DFT results

| compound | symmetry | functional | real part of the dielectric function at 633 nm | ε″(633 nm) |
|---|---|---|---|---|
| Au5Zr | C2/m, #12 | r²SCAN | 3.6 | 14 |
| Fe2LaSi | R-3m, #166 | r²SCAN | -0.63 | 23 |
| InAu3Ag2 | Pmmn, #59 | r²SCAN | -19 | 7.1 |
| VTi3N | Pm-3m, #221 | r²SCAN | 4.2 | 18 |
| BeAlB | F-43m | r²SCAN | 14 | 0.00 |
| Co2Sc3 | P-3m1, #164 | r²SCAN | 3.3 | 21 |
| Zr3Mg | Pmmn, #59 | r²SCAN | -1.8 | 24 |
| HfMn | Pm-3m | r²SCAN | -0.61 | 6.5 |
| AlGa2La | Cmcm, #63 | r²SCAN | -11 | 30 |
| Rh2MgLa2 | Immm, #71 | r²SCAN | 2.9 | 17 |
| Cs3Ag2HgCl9 | P-3m1 | r2SCAN+rVV10 | 1.0 | 0.77 |
| Ga2Zr2Y | P4/mbm, #127 | r²SCAN | -1.4 | 13 |
| GaIn10Mg4 | I4/m, #87 | r²SCAN | -26 | 16 |
| Mg6AlBi | Amm2 | r²SCAN | -31 | 24 |
| Sn4CaBa | F-43m, #216 | r²SCAN | -15 | 11 |
| Y4SiPS2 | P2/m, #10 | r²SCAN | 4.8 | 7.9 |
| Zn3Pd8As2 | Cmmm, #65 | r²SCAN | -6.3 | 17 |
| Pt2PdCa | R-3m, #166 | r²SCAN | -10 | 23 |
| Ni3Zn2Ga | P4/mmm | r²SCAN | -7.5 | 13 |
| InCuNiSc | F-43m, #216 | r²SCAN | -7.3 | 13 |
| CuY4Te3 | Cmmm, #65 | r2SCAN+rVV10 | 1.8 | 5.8 |
| Sn5In4 | C2/m, #12 | r²SCAN | -38 | 36 |
| Ga3Co4Nb | R-3m, #166 | r²SCAN | 11 | 24 |
| Pt2NiIn | P4/mmm | r²SCAN | -8.8 | 28 |